When La3CoZn2 (space group Pnma) is calculated with r2SCAN, the μ_0M_s is 0.020 T and the DOS spin polarization at EF is -1 %.
When Tl2TiI5Br (space group I4mm) is calculated with r²SCAN+rVV10, the 6s orbital population per Tl atom (occupied states) is 2.0, the DOS-weighted average of E − E_VBM over occupied Tl 6s states is -4.69 eV, the 6p orbital population per Tl atom (occupied states) is 0.8, the 3d orbital population per Ti atom (occupied states) is 2.6, the DOS-weighted average of E − E_VBM over occupied Ti 3d states is -2.70 eV and the 5p orbital population per I atom (occupied states) is 5.2.
We ran r²SCAN+rVV10 on Y4GeSiTe2 (space group P2/m) and found that its bulk modulus B0 is 66 GPa.
When Cs3LiNp3Se8 (space group R-3m) is calculated with r²SCAN+rVV10, the energy above the convex hull is 60 meV/atom, the E_coh per atom is 4.26 eV/atom, the crystallographic density Dx is 5.75 g/cm³ and the formation energy E_f calculated with spin–orbit coupling (SOC) is -1.570 eV/atom.
We ran r²SCAN+U on NiH2F6 (space group C2/c) and found that its hole effective mass along the b axis is 16 m_0, its hole mass 9° off the a-axis is 18 m_0 and its hole effective mass at 9° from the c* axis is 36 m_0.
When FrCeCdTe3 (space group Cmcm) is calculated with HSE06, the calculated Eg is 2.44 eV.
When the 193Ir Mössbauer resonance in MgNb2Ir2 (space group P4/mbm) is calculated with r2SCAN, the Ir IS vs. Ir metal is 1.64 mm/s.
When NbCo3In2 (space group P4/mmm) is calculated with r2SCAN, the C11 is 191 GPa, the C12 is 112 GPa, the C13 is 97.5 GPa, the C33 is 184 GPa, the C44 is 85.9 GPa and the C66 is 98.5 GPa.
We ran r²SCAN+rVV10 on Sr2Sn(OH)8 (space group P21/c) and found that its bulk modulus B0 is 58 GPa.
We ran r²SCAN+rVV10 on NiAl2Se4 (space group R-3m) and found that its C11 is 109 GPa, its C12 is 34.5 GPa, its C13 is 12.5 GPa, its C33 is 49.9 GPa, its C44 is 11.2 GPa and its C14 is -1.7 GPa.
We ran r2SCAN on AgAuBi (space group F-43m) and found that its dNN(Ag–Au) is 2.87 angstrom and its dNN(Au–Bi) is 2.87 angstrom.
We ran r2SCAN on Ba5AuO (space group C2/c) and found that its site-resolved magnetic moment (Au) is -0.03 μ_B.
When Cs3Pa2Se5F2 (space group I4/mmm) is calculated with r²SCAN+rVV10, the mean atomic volume is 33.7 Å³ per atom.
We ran r2SCAN on LaAg8Sn3 (space group P3m1) and found that its ρλ along the worst axis is 27.9 ×10⁻¹⁶ Ω m².
When Ca2InAl (space group P4/mmm) is calculated with r2SCAN, the ρλ along the worst axis is 12.7 ×10⁻¹⁶ Ω m².
When C8H18N10S2 (space group P-1) is calculated with r²SCAN+rVV10, the C11 is 24.0 GPa, the C12 is 16.1 GPa, the C13 is 9.8 GPa, the C22 is 31.4 GPa, the C23 is 14.7 GPa and the C33 is 23.5 GPa.